Simulation summary

Within r2SCAN, As3Ca2Pd6(10-10) (P-62m) (6.3 Å film) is found to have a mean distance to the nearest neighbour of 2.539 Å, a distance between the film's outermost nuclei of 4.821 Å and a shortest distance between two atoms of 2.437 Å.
AgInMg2Se4 (Cm) was studied in r2SCAN (remark: doubtful), where its hole mass (harmonic mean over directions) equals 0.731 m_e.
HLi2PS4 (P1) was studied in DD-r2SCANH, where its calculated band gap equals 4.43 eV.
A neutral Al vacancy in Hf3Au2CuAl3 (P31m) (27-atom cell) was studied in r2SCAN, where its mean outward shift of the defect site's first shell of neighbours equals -0.019 Å and its largest shift of a host atom equals 0.084 Å.
YScIr (Pnma) was studied in HSEsol, where its calculated band gap equals 0.00 eV.
P substituting for S (site 1 of 2) in Ag2HgSnS3Se (Cm) (1 in 12) was studied in PBEsol (remark: doubtful), where its net spin moment of the cell equals 0.300 μB and its largest spin moment on one atom equals 0.062 μB.
Within r2SCAN+D3(BJ)-ATM, KSe2Tl(100) (I4/mcm) (12.0 Å film) is found to have an electron affinity of 4.29 eV.
Ga2SeTe2(010) (Cc) (10.5 Å film) was studied in LDA, where its electron affinity equals 4.50 eV.